HSE06 predicts that tetragonal VGe₂W₃ (P4/mmm) has a volume of 14.9 Å³/atom. PBEsol gives half-Heusler ZrCoAs (-2.4% equibiaxial strain in (001)) a volume of 15.5 Å³/atom.